r2SCAN meta-GGA run on In2Ga4O9 (space group P-3c1) finished: formation enthalpy = -1.96 eV per atom